Calculated properties

ordered Mg₂Si₀.₅Ge₀.₅ (R-3m, rhombohedral) by DFT (LDA) (remark: doubtful: the gap is so narrow that the bands may be crossed or inverted) -> calculated smallest direct gap 0.861 eV
Al₆P₃As₂Sb (C2, monoclinic), (100) facet, thickness t = 12.0 Å by HSE03 -> calculated smallest direct gap 1.334 eV
ordered Mg₀.₅Hg₀.₅S₀.₇₅Se₀.₂₅ (R3m, rhombohedral), (11-20) facet, thickness t = 10.5 Å by DFT-r2SCAN -> calculated smallest direct gap 1.733 eV
InGaAlP3 (Imm2), (010) surface, 8.0 Å film by DFT-PBE -> calculated smallest direct gap 1.578 eV